Computed values

Task: estimate the r2SCAN meta-GGA result for the barium niobium oxide BaNb<sub>8</sub>O<sub>14</sub> [Pbam].
Answer: V/N 12 Å³ per atom

Task: estimate the r²SCAN+U result for β-FeB<sub>4</sub>O<sub>7</sub>.
Answer: V/N 8 Å³ per atom